compound & space group & system & theory & result \\
\hline
InNdOSe$_2$ & P4/nmm, No. 129 & - & r2SCAN & near-Fermi-level density of states (DOS, window half-width ≈ 0.2 eV) 0.877 states/eV per atom; spin polarisation of the electronic states near the Fermi level 99.03 %; highest spin magnetic moment among all atomic sites 2.727 μB \\
Zn$_2$AgAu$_2$Sr & P$\bar{3}$m1, No. 164 & - & rSCAN & near-Fermi-level density of states (DOS, window half-width ≈ 0.2 eV) 0.347 states/eV per atom \\
PtZrGe$_2$ & P4/nmm, No. 129 & lattice parameters set to ZrCoGe$_2$ values & LDA (VWN) & near-Fermi-level density of states (DOS, window half-width ≈ 0.2 eV) 0.417 states/eV per atom \\
YAsTe & P4/nmm, No. 129 & at a pressure of 4.5 GPa & HSE06 & near-Fermi-level density of states (DOS, window half-width ≈ 0.2 eV) 0.259 states/eV per atom \\